CaLaNS (R3m, No. 160) by MGGAC (remark: doubtful) -> hole conductivity effective mass (directional harmonic mean) 2.815 m₀
Mg3Te2S (Cc, No. 9) by r²SCAN (remark: doubtful) -> hole conductivity effective mass (directional harmonic mean) 0.742 m₀
CsNaLiP (cesium sodium lithium phosphide) (R3m, No. 160) by OFR2 (remark: doubtful: the gap is so narrow that the bands may be inverted) -> hole conductivity effective mass (directional harmonic mean) 0.804 m₀
Cs2KNaOAt2 (Immm) by SG4 (remark: doubtful) -> hole conductivity effective mass (directional harmonic mean) 2.364 m₀
ordered Hf0.25Zr0.75F2 (R3m, No. 160) by rev-vdW-DF2 -> hole conductivity effective mass (directional harmonic mean) 0.956 m₀
Li2AgBiI6 (R3) by PBEsol+D3(BJ) -> hole conductivity effective mass (directional harmonic mean) 1.726 m₀
Cs2CdGeCl6 (Fm-3m, No. 225) by mBJ -> hole conductivity effective mass (directional harmonic mean) 0.762 m₀
Ca4Zn4S5Se3 (P3m1, No. 156) by GGA-PBEsol -> hole conductivity effective mass (directional harmonic mean) 0.500 m₀
BaInBi (P3m1) by r²SCAN -> hole conductivity effective mass (directional harmonic mean) 0.213 m₀
LiNaMoSe4 (lithium sodium molybdenum selenide) (I-4, No. 82) by GGA-PBEsol -> hole conductivity effective mass (directional harmonic mean) 1.501 m₀
K2SnSeTe (P21/m) by r²SCAN -> hole conductivity effective mass (directional harmonic mean) 0.453 m₀, Γ-point frequency of the computational cell's topmost phonon branch 221.0 cm⁻¹
ordered Sc0.2Ga0.8N (I-4m2, No. 119) by r²SCAN -> hole conductivity effective mass (directional harmonic mean) 0.737 m₀
BaScCuTe3 (barium scandium copper telluride) (Cmcm, No. 63) by r²SCAN -> hole conductivity effective mass (directional harmonic mean) 0.312 m₀
CuGeF6 (P-1) by r2SCAN+rVV10 (remark: doubtful) -> hole conductivity effective mass (directional harmonic mean) 5.625 m₀
ZrSi4C5 (I-4, No. 82) by LAK (remark: doubtful) -> hole conductivity effective mass (directional harmonic mean) 1.365 m₀
Ag2GaAlO4 (silver gallium aluminum oxide) (Pmma, No. 51) by r2SCAN+D3(BJ)-ATM (remark: doubtful) -> hole conductivity effective mass (directional harmonic mean) 1.490 m₀
CdBi2HfO6 (cadmium bismuth hafnium oxide) (R3, No. 146) by r²SCAN (remark: doubtful) -> hole conductivity effective mass (directional harmonic mean) 1.898 m₀
ordered Cd0.8Zn0.2Se (I-4m2, No. 119) by DFT-LDA -> hole conductivity effective mass (directional harmonic mean) 0.135 m₀
AlNbO4 (aluminum niobium oxide) (F-43m, No. 216) by optB88-vdW (remark: doubtful) -> hole conductivity effective mass (directional harmonic mean) 2.381 m₀
NbPtTl intermetallic (F-43m, No. 216) by r²SCAN -> hole conductivity effective mass (directional harmonic mean) 0.221 m₀
BaSr3Ag4Se6 (barium strontium silver selenide) (Cm, No. 8) by r2SCAN+D3(BJ)-ATM -> hole conductivity effective mass (directional harmonic mean) 0.449 m₀
CaSc2SnO6 (calcium scandium tin oxide) (R3, No. 146) by r²SCAN -> hole conductivity effective mass (directional harmonic mean) 2.682 m₀
MgInAlO4 (Imma) by r²SCAN -> hole conductivity effective mass (directional harmonic mean) 1.441 m₀
Na2In3Br5 (sodium indium bromide) (C2/m, No. 12) by rev-vdW-DF2 -> hole conductivity effective mass (directional harmonic mean) 1.080 m₀